Relaxed structures from a DFT study of a Si vacancy near the interface of SiO2 on the polar faces of 4H-SiC (model 4)

They can include metastable forms and reference structures, such as a clean host or a free molecule. Learned potentials proposed many of the starting structures, and made any amorphous part.

A periodic cell (C92H8O62Si117, charge -3, net moment 1 μB), relaxed in r2SCAN:
279
Lattice="11.0972 0 0 -0.4268 11.089 0 -0.2095 -0.4619 25.8273" pbc="T T T"
C 8.91 4.148 0.65
C 9.71 1.166 0.703
C 6.698 1.956 0.692
C 10.371 9.299 0.68
C 7.228 9.965 0.655
C 1.566 0.266 0.829
C 0.764 3.326 0.758
C 5.941 4.726 0.844
C 2.962 5.494 0.825
C 0.013 6.321 0.786
C 8.107 7.074 0.805
C 5.098 7.709 0.824
C 4.101 10.606 0.817
C 3.736 2.511 0.865
O 2.342 8.236 0.938
Si 6.293 0.131 1.138
Si 8.441 2.388 1.304
Si 9.842 7.589 1.346
Si 9.027 10.496 1.289
Si 3.289 0.745 1.431
Si 0.323 1.53 1.379
Si 2.474 3.78 1.391
Si 10.623 4.587 1.354
Si 7.656 5.337 1.38
Si 4.659 6 1.38
Si 1.728 6.763 1.378
Si 6.79 8.266 1.377
Si 3.79 8.91 1.399
Si 5.426 3.045 1.525
C 0.262 10.242 1.581
C 0.695 9.817 3.062
C 6.337 0.13 3.172
C 8.454 2.364 3.222
C 9.763 7.543 3.249
C 8.869 10.481 3.208
C 3.326 0.848 3.31
C 0.333 1.629 3.264
C 2.479 3.81 3.288
C 10.59 4.576 3.253
C 7.621 5.307 3.274
C 4.643 6.013 3.282
C 1.643 6.768 3.256
C 6.762 8.261 3.271
C 3.78 8.969 3.278
C 5.46 3.062 3.362
Si 9.73 1.11 3.849
Si 2.027 8.539 3.777
Si 10.159 9.283 3.845
Si 7.174 10.002 3.836
Si 4.213 10.71 3.848
Si 1.597 0.377 3.865
Si 6.762 1.821 3.868
Si 3.743 2.566 3.923
Si 0.764 3.334 3.88
Si 8.892 4.07 3.876
Si 5.915 4.799 3.91
Si 2.92 5.541 3.884
Si -0.068 6.302 3.869
Si 8.053 7.043 3.873
Si 5.055 7.753 3.889
C 2.036 8.526 5.719
C 1.62 0.37 5.766
C 9.731 1.112 5.759
C 6.763 1.84 5.773
C 3.759 2.583 5.801
C 0.769 3.331 5.774
C 8.89 4.064 5.772
C 5.911 4.803 5.79
C 2.915 5.547 5.771
C -0.075 6.291 5.763
C 8.04 7.029 5.769
C 5.052 7.763 5.777
C 10.167 9.256 5.752
C 7.179 9.989 5.754
C 4.205 10.719 5.76
Si 11.014 -0.114 6.39
Si 8.035 0.613 6.403
Si 5.054 1.347 6.401
Si 2.047 2.096 6.4
Si 10.164 2.83 6.403
Si 7.188 3.565 6.406
Si 4.195 4.314 6.399
Si 1.203 5.055 6.388
Si 9.317 5.792 6.392
Si 6.328 6.533 6.399
Si 3.327 7.287 6.369
Si 0.348 8.024 6.379
Si 8.459 8.761 6.382
Si 5.48 9.492 6.396
Si 2.487 10.232 6.375
C 11.019 -0.111 8.291
C 8.036 0.615 8.309
C 5.057 1.351 8.302
C 2.053 2.103 8.294
C 10.166 2.827 8.312
C 7.19 3.568 8.31
C 4.196 4.31 8.284
C 1.205 5.05 8.276
C 9.314 5.787 8.287
C 6.319 6.527 8.287
C 3.333 7.276 8.273
C 0.349 8.017 8.284
C 8.46 8.754 8.285
C 5.48 9.491 8.303
C 2.491 10.232 8.281
Si 1.638 0.376 8.907
Si 9.736 1.101 8.944
Si 6.76 1.846 8.939
Si 3.77 2.585 8.9
Si 0.775 3.337 8.925
Si 8.898 4.066 8.937
Si 5.898 4.799 8.912
Si 2.913 5.542 8.891
Si -0.07 6.28 8.897
Si 8.024 7.021 8.891
Si 5.04 7.765 8.911
Si 2.062 8.507 8.91
Si 10.167 9.257 8.908
Si 7.188 9.982 8.934
Si 4.195 10.716 8.931
C 1.644 0.383 10.786
C 6.764 1.849 10.84
C 3.774 2.58 10.774
C 0.774 3.341 10.823
C 8.904 4.069 10.841
C 5.891 4.789 10.799
C 2.914 5.526 10.765
C -0.064 6.276 10.772
C 8.018 7.015 10.759
C 5.042 7.761 10.798
C 2.07 8.501 10.792
C 10.175 9.259 10.791
C 7.192 9.983 10.838
C 4.197 10.717 10.83
C 9.732 1.096 10.852
Si 9.743 7.515 11.335
Si 3.351 0.879 11.438
Si 0.354 1.604 11.425
Si 5.454 3.062 11.447
Si 2.507 3.793 11.421
Si 7.593 5.292 11.417
Si 4.604 6.034 11.399
Si 1.648 6.768 11.406
Si 6.754 8.253 11.427
Si 0.802 9.742 11.421
Si 6.334 0.121 11.475
Si 8.47 2.349 11.491
Si 10.609 4.588 11.503
Si 3.764 8.985 11.489
Si 8.897 10.448 11.525
C 9.726 7.503 13.14
C 0.341 1.61 13.285
C 2.619 3.667 13.322
C 7.552 5.274 13.301
C 4.585 6.035 13.272
C 1.677 6.7 13.255
C 6.773 8.242 13.318
C 0.838 9.789 13.276
C 6.343 0.134 13.374
C 3.392 1.027 13.357
C 8.454 2.363 13.415
C 5.303 3.015 13.371
C 3.788 8.999 13.386
C 10.626 4.601 13.493
C 8.896 10.422 13.535
C 3.763 2.572 13.79
Si 8.084 7.017 13.819
Si 1.661 0.409 13.892
Si 5.797 4.783 13.894
Si 2.91 5.467 13.886
Si 5.068 7.731 13.911
Si 4.186 10.74 13.948
Si 9.766 1.104 14.001
Si 6.728 1.857 14.001
Si 0.839 3.292 13.96
Si 8.851 4.115 14.02
Si -0.034 6.486 13.976
Si 10.319 9.082 13.99
Si 7.126 9.943 14.045
Si 1.906 8.421 14.138
H 3.745 2.587 14.883
C 0.199 7.955 15.205
O 8.357 6.972 15.444
O 1.504 0.49 15.548
O 5.628 4.903 15.527
O 2.795 5.371 15.523
O 5.336 7.512 15.539
O 10.04 1.21 15.642
O 6.946 1.883 15.636
O 0.846 3.05 15.615
O 4.243 10.671 15.601
O 8.586 4.349 15.654
O 6.761 9.87 15.683
Si 0.449 1.564 16.178
H 0.269 8.029 16.279
Si 8.408 5.744 16.497
Si 5.564 6.218 16.498
Si 5.436 10.202 16.593
Si 2.868 5.452 17.124
Si 6.756 1.81 17.231
O 6.991 6.018 17.308
O 9.709 5.736 17.452
O 4.255 6.267 17.469
O 6.212 0.343 17.581
O 5.603 2.881 17.575
O 1.39 5.978 17.574
O 4.888 9.167 17.735
O 0.537 1.507 17.773
O 3.226 4.069 17.898
O 8.065 1.925 18.2
Si -0.076 6.203 18.254
O -0.328 7.785 18.512
Si 4.516 3.413 18.638
O -0.558 10.367 19.096
Si 0.276 0.854 19.221
Si 4.712 9.529 19.317
O 3.831 2.209 19.423
O 4.124 -0.323 19.617
Si 0.043 8.946 19.571
O 5.417 4.317 19.662
O -0.082 5.357 19.659
O 1.654 9.01 19.666
Si 8.505 1.881 19.78
O 10.129 1.688 19.866
O 6.175 9.73 19.938
O 1.668 0.878 20.057
O 4.091 8.253 20.104
Si 3.289 0.929 20.203
O 2.188 6.472 20.235
O 7.958 3.323 20.33
Si 2.578 8.017 20.559
O 7.884 0.696 20.713
Si 6.495 3.874 20.815
Si 0.982 5.554 20.846
O -0.421 8.46 21.038
Si 7.103 10.252 21.142
O 8.453 9.392 21.221
O 5.84 2.577 21.511
O 1.645 4.211 21.453
O 8.649 6.764 21.685
O 3.64 1.15 21.774
O 6.659 5.111 21.826
Si 9.329 8.222 21.903
O 2.265 8.267 22.132
O 0.423 6.322 22.172
Si 4.581 2.273 22.457
O 6.407 9.946 22.567
O 3.814 3.664 22.718
Si 7.585 6.089 22.727
Si 2.426 4.419 22.887
Si 1.557 7.135 23.058
O 2.697 5.983 23.276
O 6.711 7.323 23.336
O 9.506 8.295 23.517
O 8.354 5.147 23.843
Si 6.206 8.855 23.79
O 5.15 1.802 23.869
O 7.681 2.566 24.055
O 10.194 3.184 24.117
O 1.546 3.911 24.111
O 4.614 8.742 24.122
O -0.007 10.126 24.103
O 2.6 10.586 24.239
O 1.189 1.415 24.253
O 0.806 7.685 24.36
Si 8.726 3.712 24.587
Si -0.487 8.694 24.668
Si 1.576 -0.076 24.803
Si 0.556 2.811 24.757
Si 4.19 10.299 24.755
Si 6.286 2.342 24.877
O 7.195 9.258 25.034
O 5.787 3.909 25.24
H 9.492 0.727 25.433
H -0.202 5.838 25.518
H 7.855 6.614 25.541
H 3.589 2.077 25.599
H 2.756 5.059 25.562
H 4.83 7.24 25.558

A periodic cell (C92H8O62Si117, charge -3, net moment 1 μB), relaxed in r2SCAN:
279
Lattice="11.0972 0 0 -0.4268 11.089 0 -0.2095 -0.4619 25.8273" pbc="T T T"
C 9.973 9.172 0.461
C 1.659 0.587 0.663
C 9.706 1.151 0.711
C 6.68 1.978 0.708
C 0.697 3.403 0.727
C 8.827 4.166 0.661
C 7.112 10.018 0.712
C 4.138 10.813 0.715
C 3.734 2.72 0.846
C 5.839 4.787 0.839
C -0.13 6.335 0.827
C 7.917 7.049 0.823
C 2.79 5.745 0.887
C 4.937 7.821 0.867
Si 8.926 10.444 1.199
Si 6.258 0.191 1.252
Si 3.275 0.936 1.309
Si 0.358 1.602 1.304
Si 8.432 2.389 1.29
Si 9.668 7.588 1.252
Si 3.469 9.078 1.272
Si 2.407 3.928 1.365
Si 10.541 4.617 1.355
Si 7.552 5.34 1.389
Si 4.549 6.099 1.391
Si 6.658 8.291 1.394
Si 5.4 3.12 1.525
Si 1.47 6.971 1.574
C 1.606 8.896 1.787
C 0.949 9.54 3.109
C 6.356 0.123 3.199
C 3.374 0.848 3.232
C 0.367 1.561 3.22
C 8.464 2.336 3.217
C 9.743 7.483 3.212
C 8.939 10.437 3.164
C 2.474 3.796 3.279
C 10.576 4.532 3.262
C 7.601 5.284 3.286
C 4.627 6.012 3.302
C 6.768 8.252 3.287
C 3.82 8.968 3.328
C 5.467 3.061 3.364
C 1.626 6.696 3.425
Si 1.679 0.267 3.714
Si 10.256 9.187 3.727
Si 9.762 1.072 3.802
Si 7.223 9.978 3.82
Si 4.221 10.686 3.837
Si 6.771 1.82 3.868
Si 3.747 2.547 3.889
Si 0.77 3.284 3.853
Si 8.883 4.043 3.87
Si 5.904 4.797 3.915
Si 2.919 5.494 3.917
Si -0.095 6.254 3.9
Si 8.052 7.021 3.86
Si 5.067 7.761 3.89
Si 2.152 8.423 3.957
C 1.655 0.312 5.699
C 9.757 1.079 5.735
C 10.216 9.215 5.701
C 7.211 9.967 5.748
C 6.781 1.819 5.779
C 3.776 2.552 5.788
C 0.784 3.291 5.762
C 8.899 4.033 5.778
C 5.923 4.78 5.807
C 2.94 5.504 5.811
C -0.08 6.251 5.799
C 8.054 6.999 5.774
C 5.077 7.733 5.802
C 2.098 8.46 5.843
C 4.228 10.703 5.769
Si 8.5 8.734 6.347
Si -0.473 10.934 6.333
Si 8.063 0.588 6.383
Si 5.07 1.322 6.393
Si 2.064 2.046 6.354
Si 10.181 2.795 6.38
Si 7.202 3.541 6.404
Si 4.213 4.273 6.404
Si 1.218 5.016 6.383
Si 9.321 5.76 6.398
Si 6.348 6.51 6.404
Si 3.377 7.232 6.419
Si 0.372 7.984 6.383
Si 5.504 9.468 6.383
Si 2.518 10.203 6.376
C -0.05 -0.141 8.266
C 8.06 0.59 8.304
C 5.08 1.323 8.311
C 2.075 2.071 8.272
C 10.186 2.799 8.307
C 7.21 3.541 8.319
C 4.224 4.272 8.295
C 1.225 5.019 8.283
C 9.326 5.756 8.302
C 6.343 6.501 8.309
C 3.371 7.235 8.316
C 0.367 7.986 8.298
C 8.487 8.728 8.274
C 5.506 9.466 8.312
C 2.518 10.211 8.293
Si 1.66 0.355 8.881
Si 9.763 1.071 8.92
Si 6.784 1.818 8.932
Si 3.79 2.552 8.889
Si 0.798 3.304 8.905
Si 8.919 4.035 8.932
Si 5.922 4.77 8.912
Si 2.941 5.5 8.887
Si -0.055 6.248 8.885
Si 8.048 6.999 8.889
Si 5.07 7.742 8.922
Si 2.089 8.479 8.89
Si 10.188 9.232 8.885
Si 7.216 9.958 8.92
Si 4.221 10.689 8.929
C 1.667 0.372 10.77
C 9.756 1.072 10.849
C 6.787 1.823 10.847
C 3.796 2.552 10.776
C 0.799 3.317 10.82
C 5.918 4.766 10.809
C 2.945 5.491 10.765
C -0.045 6.25 10.773
C 8.044 6.998 10.774
C 5.067 7.747 10.832
C 2.089 8.477 10.785
C 10.192 9.238 10.782
C 7.218 9.961 10.845
C 8.928 4.043 10.851
C 4.221 10.685 10.856
Si 9.769 7.495 11.334
Si 3.373 0.858 11.435
Si 0.375 1.585 11.412
Si 5.476 3.038 11.443
Si 2.531 3.765 11.416
Si 7.62 5.27 11.42
Si 4.633 6.008 11.401
Si 1.674 6.731 11.358
Si 6.785 8.235 11.437
Si 0.818 9.737 11.362
Si 6.361 0.099 11.48
Si 8.493 2.324 11.488
Si 10.634 4.562 11.49
Si 3.769 8.958 11.485
Si 8.922 10.429 11.511
C 1.711 6.681 13.207
C 9.764 7.493 13.159
C 0.86 9.785 13.214
C 0.362 1.594 13.278
C 2.645 3.652 13.325
C 7.582 5.259 13.313
C 4.614 6.013 13.279
C 6.793 8.229 13.338
C 6.361 0.104 13.39
C 3.412 1.011 13.364
C 8.478 2.341 13.421
C 5.325 2.995 13.37
C 10.663 4.59 13.511
C 3.749 8.961 13.479
C 8.932 10.399 13.561
C 3.788 2.559 13.795
Si 8.113 6.999 13.833
Si 1.679 0.404 13.876
Si 5.826 4.757 13.902
Si 2.945 5.446 13.879
Si 0.017 6.461 13.944
Si 5.102 7.692 13.941
Si 1.916 8.41 13.94
Si 9.792 1.093 14.01
Si 6.745 1.844 14.008
Si 0.874 3.27 13.964
Si 8.878 4.096 14.03
Si 10.362 9.089 13.951
Si 4.203 10.743 13.987
Si 7.149 9.923 14.073
H 3.771 2.575 14.888
C 0.396 7.996 15.165
O 1.508 0.435 15.53
O 5.655 4.875 15.536
O 2.82 5.425 15.514
O 8.441 6.962 15.451
O 10.068 1.206 15.648
O 6.937 1.908 15.639
O 0.902 3.013 15.612
O 5.378 7.481 15.56
O 4.268 10.681 15.637
O 8.622 4.333 15.662
O 6.773 9.847 15.706
Si 0.484 1.535 16.183
H 0.394 8.051 16.246
Si 8.463 5.727 16.508
Si 5.606 6.182 16.517
Si 5.466 10.212 16.637
Si 2.893 5.47 17.125
Si 6.749 1.851 17.239
O 7.041 5.997 17.305
O 9.775 5.731 17.437
O 1.431 6.04 17.546
O 4.298 6.251 17.48
O 6.296 0.354 17.594
O 5.535 2.853 17.575
O 0.593 1.481 17.769
O 4.881 9.195 17.774
O 3.21 4.079 17.883
O 8.052 2.069 18.186
Si -0.026 6.221 18.262
O -0.302 7.806 18.48
Si 4.485 3.423 18.659
O 10.522 10.4 19.109
Si 0.263 0.888 19.236
Si 4.622 9.599 19.347
O 4.001 -0.264 19.506
O 3.765 2.269 19.472
O 0.002 5.323 19.623
Si 0.014 8.964 19.576
O 5.403 4.323 19.662
O 1.617 9.039 19.723
O 10.136 1.798 19.804
Si 8.513 2.001 19.764
O 6.027 9.915 20.014
O 1.618 0.931 20.117
Si 3.238 0.967 20.223
O 2.212 6.503 20.238
O 4.037 8.342 20.182
O 7.924 3.402 20.369
Si 2.527 8.047 20.638
O 7.94 0.777 20.653
Si 1.048 5.524 20.839
Si 6.445 3.918 20.868
O 8.371 9.343 20.925
O -0.483 8.426 21.002
Si 7.135 10.349 21.082
O 1.769 4.207 21.442
O 5.804 2.622 21.578
O 8.54 6.789 21.658
O 3.668 1.114 21.773
Si 9.215 8.263 21.799
O 6.543 5.183 21.855
O 0.401 6.253 22.123
O 2.165 8.257 22.202
Si 4.581 2.204 22.542
O 6.661 10.14 22.6
Si 7.479 6.179 22.74
O 3.791 3.565 22.907
Si 2.439 4.415 22.941
Si 1.433 7.101 23.112
O 2.65 5.998 23.299
O 6.612 7.457 23.317
O 9.3 8.498 23.375
Si 6.242 9.031 23.734
O 4.651 9.24 23.834
O 5.207 1.603 23.899
O 8.213 5.248 23.877
O 0.91 1.49 24.047
O 2.888 -0.317 24.077
O 7.62 2.639 24.052
O 10.106 3.371 24.097
O 1.488 3.968 24.128
O -0.096 10.138 24.084
O 0.462 7.58 24.279
Si 8.631 3.809 24.603
Si 10.394 8.739 24.629
Si 1.417 0.064 24.727
Si 0.445 2.884 24.71
Si 3.465 9.743 24.842
Si 6.254 2.35 24.902
O 6.998 9.49 25.073
O 5.704 3.906 25.237
H 9.513 0.698 25.438
O 2.718 8.418 25.376
H 3.587 2.245 25.581
H 2.562 5.343 25.625
H -0.17 5.857 25.573
H 7.681 6.595 25.56
H 4.742 7.274 25.599

A periodic cell (C92H8O62Si117, charge +2), relaxed in HSE06:
279
Lattice="11.0972 0 0 -0.4268 11.089 0 -0.2095 -0.4619 25.8273" pbc="T T T"
C 9.709 1.156 0.736
C 0.732 3.347 0.743
C 8.866 4.136 0.651
C 5.099 7.735 0.73
C 10.478 9.323 0.727
C 7.209 9.973 0.663
C 4.176 10.746 0.693
C 1.531 0.199 0.844
C 6.69 1.9 0.754
C 3.694 2.551 0.847
C 5.897 4.689 0.771
C 2.93 5.527 0.78
C -0.007 6.343 0.763
C 8.108 7.084 0.785
O 2.341 8.289 0.878
Si 6.336 0.15 1.342
Si 8.431 2.405 1.343
Si 4.636 6.007 1.323
Si 1.717 6.797 1.348
Si 3.808 8.941 1.31
Si 8.914 10.518 1.316
Si 3.288 0.821 1.442
Si 0.283 1.652 1.405
Si 2.446 3.832 1.389
Si 10.575 4.615 1.361
Si 7.619 5.333 1.355
Si 9.828 7.575 1.385
Si 6.786 8.251 1.356
Si 5.397 3.056 1.544
C 0.466 10.071 1.496
C 0.68 9.852 2.977
C 6.328 0.146 3.223
C 8.444 2.378 3.231
C 10.571 4.596 3.24
C 7.594 5.319 3.24
C 4.633 6.042 3.224
C 1.629 6.809 3.22
C 9.745 7.544 3.249
C 6.752 8.284 3.234
C 3.772 9.032 3.189
C 8.869 10.5 3.198
C 3.334 0.875 3.287
C 0.324 1.649 3.257
C 2.462 3.84 3.268
C 5.448 3.082 3.359
Si 2.048 8.542 3.773
Si 10.137 9.266 3.838
Si 1.612 0.417 3.858
Si 9.717 1.139 3.878
Si 6.754 1.861 3.91
Si 3.734 2.607 3.933
Si 0.752 3.371 3.892
Si 8.874 4.096 3.885
Si 5.899 4.829 3.906
Si 2.916 5.571 3.87
Si -0.075 6.314 3.876
Si 8.028 7.044 3.873
Si 5.046 7.777 3.857
Si 7.171 10 3.868
Si 4.2 10.734 3.882
C 1.616 0.382 5.729
C 2.911 5.568 5.739
C -0.078 6.306 5.744
C 8.03 7.043 5.747
C 5.042 7.787 5.732
C 2.034 8.555 5.671
C 10.174 9.276 5.713
C 7.18 10.004 5.744
C 9.726 1.13 5.751
C 6.757 1.859 5.777
C 3.751 2.599 5.785
C 0.76 3.349 5.757
C 8.881 4.083 5.758
C 5.902 4.825 5.769
C 4.2 10.736 5.75
Si 11.011 -0.096 6.384
Si 8.031 0.63 6.414
Si 5.047 1.367 6.411
Si 2.041 2.118 6.393
Si 10.157 2.853 6.407
Si 7.181 3.59 6.414
Si 4.191 4.333 6.393
Si 1.202 5.072 6.382
Si 9.31 5.807 6.389
Si 6.317 6.552 6.393
Si 3.33 7.301 6.352
Si 0.347 8.037 6.364
Si 8.458 8.77 6.375
Si 5.476 9.505 6.397
Si 2.485 10.253 6.372
C 3.336 7.29 8.24
C 11.022 -0.098 8.264
C 8.036 0.626 8.296
C 5.056 1.359 8.293
C 2.052 2.117 8.267
C 10.165 2.841 8.296
C 7.19 3.583 8.299
C 4.2 4.32 8.26
C 1.207 5.063 8.252
C 9.312 5.8 8.268
C 6.314 6.545 8.271
C 0.353 8.03 8.251
C 8.463 8.766 8.259
C 5.482 9.502 8.287
C 2.492 10.245 8.256
Si 1.64 0.395 8.885
Si 9.737 1.114 8.938
Si 6.762 1.859 8.939
Si 3.77 2.597 8.89
Si 0.776 3.351 8.915
Si 8.9 4.079 8.936
Si 5.899 4.812 8.907
Si 2.918 5.549 8.87
Si -0.071 6.29 8.877
Si 8.024 7.033 8.882
Si 5.039 7.78 8.908
Si 2.066 8.518 8.882
Si 10.168 9.268 8.884
Si 7.192 9.993 8.93
Si 4.197 10.723 8.93
C 1.653 0.403 10.748
C 2.928 5.526 10.731
C -0.061 6.282 10.745
C 8.023 7.024 10.745
C 9.737 1.103 10.834
C 6.77 1.855 10.827
C 3.78 2.586 10.754
C 0.781 3.352 10.803
C 8.912 4.077 10.832
C 5.899 4.798 10.784
C 5.042 7.774 10.799
C 2.073 8.505 10.754
C 10.175 9.266 10.754
C 7.198 9.989 10.825
C 4.202 10.713 10.83
Si 1.659 6.758 11.345
Si 9.75 7.523 11.314
Si 0.801 9.764 11.343
Si 3.359 0.889 11.425
Si 0.359 1.617 11.403
Si 5.46 3.069 11.435
Si 2.514 3.797 11.406
Si 7.603 5.299 11.411
Si 4.612 6.036 11.389
Si 6.764 8.259 11.421
Si 6.343 0.13 11.469
Si 8.475 2.356 11.485
Si 10.619 4.595 11.492
Si 3.75 8.985 11.477
Si 8.907 10.455 11.505
C 9.748 7.514 13.128
C 1.702 6.695 13.186
C 0.849 9.806 13.18
C 3.405 1.04 13.342
C 0.349 1.614 13.257
C 5.303 3.012 13.349
C 2.636 3.662 13.306
C 7.569 5.279 13.292
C 4.596 6.03 13.259
C 6.777 8.244 13.31
C 6.351 0.127 13.365
C 8.464 2.365 13.405
C 10.656 4.614 13.491
C 3.732 8.981 13.451
C 8.924 10.416 13.514
C 3.776 2.578 13.763
Si 8.104 7.016 13.82
Si 1.67 0.423 13.851
Si 5.813 4.775 13.88
Si 2.931 5.452 13.875
Si 0.003 6.486 13.918
Si 5.086 7.707 13.923
Si 1.9 8.429 13.912
Si 10.352 9.108 13.917
Si 9.779 1.107 13.984
Si 6.73 1.867 13.999
Si 0.861 3.281 13.96
Si 8.87 4.12 14.014
Si 7.146 9.941 14.031
Si 4.194 10.76 13.967
H 3.759 2.594 14.855
C 0.382 8.018 15.129
O 8.46 6.969 15.429
O 1.497 0.431 15.497
O 5.652 4.88 15.508
O 2.803 5.387 15.512
O 5.364 7.483 15.535
O 10.05 1.19 15.617
O 6.922 1.924 15.633
O 0.876 2.995 15.604
O 8.631 4.355 15.642
O 4.283 10.676 15.611
O 6.8 9.866 15.66
Si 0.462 1.509 16.159
H 0.38 8.07 16.211
Si 8.465 5.742 16.493
Si 5.603 6.183 16.488
Si 5.498 10.212 16.586
Si 2.899 5.422 17.122
Si 6.753 1.841 17.232
O 7.039 6.009 17.276
O 9.763 5.728 17.458
O 4.299 6.21 17.46
O 6.305 0.34 17.577
O 5.554 2.848 17.612
O 1.436 5.988 17.568
O 4.964 9.154 17.714
O 0.551 1.376 17.752
O 3.213 4.049 17.941
O 8.041 2.05 18.219
Si -0.02 6.157 18.274
O -0.282 7.725 18.609
Si 4.481 3.362 18.685
Si 0.261 0.81 19.226
O 10.526 10.313 19.219
Si 4.718 9.505 19.277
O 3.812 2.178 19.52
O 3.66 10.719 19.49
O 0.039 5.243 19.647
Si 0.048 8.891 19.667
O 10.141 1.721 19.828
Si 8.519 1.93 19.771
O 5.365 4.184 19.794
O 1.651 8.972 19.81
O 6.128 9.751 19.996
O 1.65 0.848 20.081
O 4.118 8.239 20.095
Si 3.265 0.835 20.156
O 2.286 6.407 20.245
O 7.88 3.267 20.49
Si 2.633 7.952 20.587
O 7.952 0.687 20.659
Si 1.122 5.429 20.811
Si 6.419 3.809 20.962
O -0.415 8.369 21.143
Si 7.171 10.27 21.074
O 8.434 9.29 21.174
O 1.861 4.117 21.442
O 3.694 0.894 21.757
O 8.575 6.719 21.791
O 5.787 2.581 21.861
O 6.516 5.123 21.907
Si 9.296 8.163 21.921
O 0.529 6.155 22.156
O 2.382 8.127 22.198
Si 4.5 1.99 22.578
O 6.596 10.115 22.593
Si 7.451 6.099 22.774
Si 2.434 4.278 22.959
Si 1.619 6.982 23.049
O 3.629 3.21 23.154
O 2.777 5.838 23.347
O 6.615 7.421 23.392
O 9.441 8.27 23.569
Si 6.296 9.005 23.72
O 8.143 5.133 23.929
O 5.122 1.18 24.035
O 4.693 9.328 23.967
O -0.019 10.075 24.046
O 7.588 2.47 24.09
O 10.043 3.191 24.111
O 1.351 3.967 24.091
O 2.9 -0.266 24.215
O 0.957 1.429 24.26
O 0.797 7.606 24.309
Si 8.584 3.693 24.591
Si -0.457 8.636 24.601
Si 0.402 2.864 24.732
Si 3.96 10.546 24.7
Si 1.397 -0.016 24.783
Si 6.248 2.18 24.937
O 7.071 9.525 25.055
O 5.662 3.723 25.207
H 9.5 0.708 25.466
H 2.703 5.078 25.518
H -0.242 5.854 25.497
H 7.886 6.615 25.522
H 4.877 7.241 25.461
H 3.528 2.163 25.584
